(10-10) Sc2Co3Ga surface in P6_3/mmc, #194, t_film = 4.3 Å by DFT (r2SCAN) => electronic density of states near the Fermi level (within about 0.2 eV) 0.543 states/eV per atom, electron spin polarization in an energy window around E_F -28.60 %, largest single-site spin moment (m_max) 1.919 Bohr magnetons
(110) Fe5Pt4Pd surface in P2/m, #10, t_film = 4.6 Å by HSE12s => magnetization M 1.91 μ_B/atom
(010) Cs2AgCuO4 surface in Amm2, #38, t_film = 5.2 Å by r²SCAN+rVV10 => EA 1.78 eV
Zr3Co2Cu3 in P31m, #157, C_i^{0} defect, relative to the pure elements, supercell of 24 atoms by DFT (r2SCAN) => ΔE_f 0.23 eV
Si5Ge7N16 in P1, neutral N vacancy (site 14 of 16), 28-atom cell, from the pure elements by DFT (LDA) (remark: doubtful: it includes the strain energy of another functional's geometry) => ΔE_f 4.27 eV
(001) SrIrO4 surface in C2/c, #15, t_film = 7.6 Å by MGGAC => E_vac − E_F 5.54 eV
(110) Li2CdSb surface in Fm-3m, #225, t_film = 4.7 Å by DFT (r2SCAN) => E_vac − E_F 3.57 eV
Tl2Pb2Se3 in C2/m, #12 by DFT (PBEsol) => cell volume per atom 29.7 Å³ per atom
La6PSb5 in C2/m, #12 by DFT (PBEsol) => ΔH_f -1.28 eV atom⁻¹
(10-10) Ti3Mo3Al2 surface in R32, #155, t_film = 8.1 Å by SevenNet-0 (machine-learned potential) => specific surface energy 2.07 J/m2
Ca3Zn2Ga in P-3m1, #164 by DFT (PBEsol) => ΔH_f -0.29 eV atom⁻¹
Y6Cu4AgAu in I4/mmm by DFT (r2SCAN) => ΔH_f -0.37 eV atom⁻¹